Simulation summary

Formula, Theory, Interfacial separation [Å]
ThO2(111)–Sc(0001) interface, r2SCAN+rVV10, 1.48
Ta3N5(110)–Ag(001) interface, r2SCAN+rVV10, 2.01
Y2SiO5(001)–Ag(111) interface, r2SCAN+rVV10, 2.39
Ir(001) on TiO2(110) (rutile structure), r2SCAN+rVV10, 1.76
Mo(110) on Si3N4(10−10) (α-silicon nitride structure), r2SCAN+rVV10, 1.82
LiF(001)–NiAl(110) interface, r2SCAN+rVV10, 2.30
HfSiO4(101)–Co(0001) interface, r2SCAN+rVV10, 2.18
KBr(110)–Rh(001) interface, r2SCAN+rVV10, 2.50
RuAl(110) on Li2O(111) (antifluorite structure), r2SCAN+rVV10, 2.49
Si-terminated La2SiO5(010)–Re(0001) interface, r2SCAN+rVV10, 2.10
corundum-structured In2O3(0001)–W(110) interface, r2SCAN+rVV10, 1.92
LiTaO3(11−20)–Mo(110) interface, r2SCAN+rVV10, 1.50
Pt(001) on LiNbO3(11−20) (lithium niobate structure), r2SCAN+rVV10, 1.82
SnO2(100)–Pb(111) interface, r2SCAN+rVV10, 2.30
La2O3(0001)–Cr(110) interface, r2SCAN+rVV10, 1.39
In(101) on Na2O(111) (antifluorite structure), r2SCAN+rVV10, 2.60